crystal & case & theory & remark & result \\
\hline
defect complex V_O + 2 H near the heterointerface of an amorphous HfO₂ film on amorphous SiO₂ & 2.7 Å into the amorphous HfO2 from interface 1 & HISS & one site in one model; a metastable level in HSE06; the same calculation in HSE06 missed its lab check & (+2/+1) charge transition level above the a-HfO₂ VBM 5.36 eV; (+1/0) charge transition level above the a-HfO₂ VBM 3.32 eV; (-1/-2) charge transition level above the a-HfO₂ VBM 5.31 eV \\
V_O defect in the interface region of a-HfO₂ on a-Al₂O₃ & 0.9 Å into the amorphous HfO2 from interface 1 & HISS & one site in one model; the defect moves or rebonds away from this site; a lower structure may be missing; the same calculation in HSE06 missed its lab check & (+2/0) charge transition level above the a-HfO₂ VBM 4.72 eV \\